Computed values

RPBE run on (101̄0) LiNi₅Sn₃ surface (#182) finished: adsorption energy of O by RPBE = 0.49 eV, adsorption energy of CO by RPBE = -1.24 eV, adsorption energy of O less that of CO by RPBE = 1.72 eV
RPBE run on (001) LiMgFeCr₂NbO₈ surface (#12) finished: adsorption energy of O by RPBE = 0.68 eV, adsorption energy of CO by RPBE = -1.27 eV, adsorption energy of O less that of CO by RPBE = 1.95 eV
RPBE run on (0001) KRh₃O₆ surface (#187), slab: large (remark: relaxed again to a volume 8% larger than its try's) finished: adsorption energy of O by RPBE = 3.36 eV, adsorption energy of OOH by RPBE = 4.53 eV, adsorption energy of O less that of OOH by RPBE = -1.17 eV
RPBE run on MnRhB2 (P21/c), (100) surface, slab: large finished: adsorption energy of O by RPBE = -0.34 eV